Ti3Nb3C2As2 in Cm
functional: mBEEF
remark: doubtful: it includes the strain energy of another functional's geometry
energy of mixing ΔE_mix (reference states: Nb₃CAs and Ti₃CAs, both in space group Cmcm): -12.21 meV atom⁻¹